First-principles data

1. Zr$_{2}$SnPtS$_{8}$ (#12), sheet, 1-layer: PBE0@PBE ionization energy 7.30 eV
2. (11$\bar{2}$0) SrZrO$_{2}$ surface (#160), 5.5 Å thick: PBEsol ionization energy 2.73 eV
3. dhcp Al: LDA mean density of states in a window of roughly ±0.2 eV centred on E$_{F}$ 0.405 states/eV per atom, ⟨v$_{F}$⟩ 12.70 10⁵ m/s
4. In2O3 (R3m), neutral O vacancy (site 3 of 3), 35-atom cell, O-rich: optB88-vdW (remark: doubtful: it includes the strain energy of another functional's geometry) E$_{form}$ 3.58 eV
5. SrCd (Pm-3m): r2SCAN lattice parameter a 4.041 Å; vs expt.: a = 4.003 Å (cubic)
6. TiAl2 (Cmmm), Nb substituting for Ti, 1 in 12: PBEsol mean density of states in a window of roughly ±0.4 eV centred on E$_{F}$ 0.471 states/eV per atom
7. HfZrCrN$_{3}$ (#156), Al substitutional on Cr, sublattice concentration 1/6: PBE (remark: doubtful) total spin magnetic moment of the cell 2.609 μB
8. (010) CoB surface (#63), 10.7 Å thick: PBEsol average nearest-neighbour interatomic distance 1.949 Å, z$_{max}$ − z$_{min}$ of the slab's atomic positions 9.049 Å, shortest interatomic distance 1.844 Å
9. (010) HfPtSi$_{2}$ surface (#31), 11.4 Å thick: PBEsol mean density of states in a window of roughly ±0.2 eV centred on E$_{F}$ 0.369 states/eV per atom
10. CoPt, (11-20) film, about 8 Å thick ({110} on the underlying cubic axes): optB88-vdW work function 4.77 eV
11. (100) MnP surface (#62), 7.7 Å thick: PBEsol net spin moment 0.82 Bohr magnetons per atom
12. Ga$_{2}$AlAsSb$_{2}$ (#4), Ge substitutional on Ga (next to 4 Sb), sublattice concentration 1/8: PBEsol calculated electronic gap between occupied and empty levels 0.000 eV
13. (001) Ge$_{2}$Si$_{3}$ surface (#12), H-terminated 5.4 Å slab: HSE06@PBE calculated minimum direct energy gap 2.963 eV
14. InScO3 (P63/mmc), (10-10) surface, 12.0 Å film: LDA calculated minimum direct energy gap 1.516 eV
15. (010) HfSiO$_{4}$ surface (#65), 16.4 Å thick: HSE06@PBE electron affinity χ 4.90 eV
16. TiVS4 (P2/m), sheet, 2 layers: PBE+D3(BJ) average nearest-neighbour interatomic distance 2.360 Å, geometric thickness (center to center of the outermost atoms) 8.541 Å, average interlayer spacing 5.594 Å